Calculated properties

When Ti substituting for Ga at an a-type threading edge dislocation (TED) in GaN (No. 186) (Burgers vector 1/3⟨11-20⟩, line along [0001], glide plane (1-100), core structure: 8 ring, one defect per 10.4 Å of line) is calculated with r²SCAN, the nearest-neighbour distance of Ti in the bulk, charge state +1 is 1.93 angstrom and the net charge on the titanium atom from Löwdin population analysis, for the bulk defect with total charge +1 is 1.34 e.